DFT results

Crystal & Symmetry & System & Functional & Remark & Result \\
\hline
trigonal WTi$_5$C$_4$Si$_2$ & P3m1, trigonal & - & SevenNet-l3i5 (machine-learned potential) & - & enthalpy of formation -0.75 eV/atom \\
r-boron monosulfide & R$\bar{3}$m, rhombohedral & - & RPA@r2SCAN & - & enthalpy of formation -0.61 eV/atom \\
cubic Na$_3$SeO$_4$H & P$\bar{4}$3m, cubic & - & MACE-MPA-0 (machine-learned potential) & - & bulk modulus B$_0$ 36 GPa \\
orthorhombic perovskite lanthanum gallium oxide & - & sheared by +2.4% between the [100] and [010] axes & DFT-PBEsol & without LO-TO splitting & highest optical phonon frequency at Γ 684 1/cm \\
tetragonal LaAgMgAl$_4$ & P4/mmm, tetragonal & - & DFT-r2SCAN & - & density 4.227 g/cm³; average nearest-neighbour interatomic distance 2.816 Å; unit-cell parameter a 4.555 Å; c-axis length 7.176 Å; mean bond length between the Al site and its 11 nearest neighbours 3.061 Å \\
TiRhAs & P-62m & - & MS-PBEl & - & computed electronic band gap 0.00 eV \\
rhombohedral YInSe$_2$ & R$\bar{3}$m, rhombohedral & same cell size and shape as ScInSe$_2$ & DFT-PBEsol & - & density of states within about 0.2 eV of the Fermi energy 0.092 states/eV per atom \\
rhombohedral CdZn$_4$SeTe$_4$ & R3m, rhombohedral & biaxial ε$_∥$ = +1.2%, (10$\bar{1}$0) plane & DFT-PBEsol & - & computed direct gap E$_g$,dir 0.232 eV \\